Simulation summary

Calculations on amorphous indium gallium oxide (In:Ga = 1:5 in atomic ratio) with interstitial oxygen (averaged across sites) with HSE06 (remark: a learned potential made the glass; not checked against measurements; it may sooner change its charge at most sites; a lower hop is often missed) yield a lowest single-hop barrier (charge 0, the O-O bond passes to another pair of O) of 1.43 eV. With LAK on r2SCAN geometries, we obtain for an In atom (neighbours O at 2.02, 2.08, 2.20 and 2.24 Å; H at 2.28 Å; nearest metal In at 3.03 Å; 2.13 Å from the defect) at an O vacancy holding one H (charge 0; as H on metal; the missing O was bonded to 3 In and 1 Zn; nearest metals In at 2.0 Å, In at 2.1 Å, In at 2.4 Å, Zn at 2.5 Å and Zn at 3.5 Å) in amorphous In-Ga-Zn oxide (In:Ga:Zn = 2:1:1) (remark: a learned potential made the glass; it may ionize in a larger cell; this form is never the stable one in HSE06) a N_s↑ − N_s↓ in the atom's PAW sphere of 0.033 electrons, a p-projected spin density integrated over the atomic PAW sphere of 0.032 electrons and an on-site d spin population (PAW sphere) of 0.008 electrons.